Calculated properties

At the r2SCAN level, a W atom (bonded to 1 O at 2.29 Å and 11 W at 2.72 to 3.32 Å; 2.9 Å from the defect's centre; 1.4 Å into the electrode from the electrode's outer plane that the polarization points towards) at a W vacancy (in the electrode's outer plane that the polarization points towards) in a stack of orthorhombic Hf0.5Zr0.5O2 capacitor with W(001) electrodes and 6.0 excess oxygen atoms per nm² (remark: one small model of the interface; the stack has a lower, rebuilt form; includes a wider rearrangement of the stack; atoms move off their sites) shows a ground-state net Bader charge on the tungsten atom of 0.30 e.
According to r²SCAN on r²SCAN+rVV10 geometries, a W atom (in F4W; bonded to 4 F, and to Co of the surface) of the adsorbed product of the step WF5* → WF4* + F* (earlier: WF6 dissociates at its bond to F) on uncovered (0001) face of cobalt (adsorbed at a surface density of 1.19 × 10¹⁴ per cm²) (remark: the product may have lower forms) has a net Bader charge of the tungsten atom in the ground state of 2.27 e, a Bader charge on core-ionised W, counting the hole's positive charge of 1.89 e, an on-site spin magnetic moment μ_s of W (ground state, no core hole) of -0.25 μB, a spin moment on the tungsten atom in the core-hole final state of -1.06 μB and a change in adsorbate Bader electron population from the ground state to the core-hole state (overestimates electron transfer) of 1.28.